DFT results

## InAl3As4 (#8), (010) surface plane, 4.1 Å film
GGA-PBEsol results
CBM depth below vacuum: 3.77 eV

## ScBi2FeO6 (#146), titanium replacing iron, 1 in 4
GGA-PBE results
remark: doubtful
substitutional energy: -5.31 eV

## CdSnI3Br (#8), two-dimensional (2D) nanosheet, 1 layer
LDA results
remark: doubtful: it includes the strain energy of another functional's geometry
heat of formation: -0.85 eV/atom

## SiO2 (I-4), (110) surface, 6.3 Å film
HSE06@PBE results
CBM depth below vacuum: 4.27 eV
lab value: SiO2 (amorphous): electron affinity 0.9 eV (300 K, approximate)

## InGa2AlAs4 (#156)
GGA-PBE results
calculated E_gap (HOMO-LUMO): 0.018 eV

## MoAsF (#160), two-dimensional (2D) nanosheet, 1 layer
r²SCAN results
remark: doubtful
CBM depth below vacuum: 4.61 eV

## Zn2SnGeO6 (#146), neutral vacant germanium site, 40-atom cell, from the pure elements
GGA-PBEsol results
ΔEf: 10.69 eV

## Ba2MnO3 (#15), neutral vacant manganese site, 24-atom cell
HSE results
remark: not the ground state
calculated maximum gap around the Fermi energy: 1.649 eV
calculated E_gap (HOMO-LUMO): 1.649 eV
net spin magnetization integrated over the cell: 13 μ_B
largest atomic spin magnetic moment: 3.799 μ_B